DFT results

DFT (PBEsol) gives Ag2ICl (space group P4/mmm) an atomic volume of 23.8 Å^3/atom.
HSE06 hybrid DFT predicts that SrCaHg2Sn2 (space group P3m1) has an atomic volume of 27.8 Å^3/atom.
SevenNet-0+D3(BJ) (machine-learned potential) predicts that ScGaZnO4 (space group R3m) (+1.5% biaxial strain in the (0001) plane) has an atomic volume of 11.6 Å^3/atom.
DFT (PBEsol) gives Sr2Bi2S7 (space group Imma) an atomic volume of 25.6 Å^3/atom.
HSE06 hybrid DFT predicts that K2AlTlTe4 (space group I-42m) has an atomic volume of 34.6 Å^3/atom.
r2SCAN meta-GGA predicts that BaMg2O3 (space group Immm) ((010) biaxial strain, ε = -0.75%) has an atomic volume of 13.0 Å^3/atom.
r2SCAN meta-GGA predicts that HfTe (space group I41md) has an atomic volume of 23.5 Å^3/atom.
r2SCAN meta-GGA gives FePt2Ni (space group Cmmm) an atomic volume of 13.5 Å^3/atom.
SevenNet-l3i5 (machine-learned potential) predicts that Zr2Mo (space group P-3m1) has an atomic volume of 20.4 Å^3/atom.
DFT (PBEsol) predicts that ScLiSe2 (space group R3m) has an atomic volume of 22.1 Å^3/atom.
DFT (PBEsol) predicts that HgSb2S4 (space group C2/m) has an atomic volume of 24.2 Å^3/atom.
DFT-LDA predicts that Mg3Zn5Ge4 (space group P-43m) has an atomic volume of 18.1 Å^3/atom.
DFT-LDA gives Nb2B (space group R-3m) an atomic volume of 13.7 Å^3/atom.
r2SCAN meta-GGA predicts that CaAu3SnGe (space group P-6m2) has an atomic volume of 22.0 Å^3/atom.
DFT (PBEsol) gives CsOsF6 (caesium hexafluoroosmate(V)) (space group R-3) (-3% strain applied along the [1-100] axis) (remark: doubtful: two programs disagree under PBEsol) an atomic volume of 18.0 Å^3/atom.
PET-OMat-S (machine-learned potential) gives HfTi3Zn2 (space group P4mm) an atomic volume of 17.2 Å^3/atom.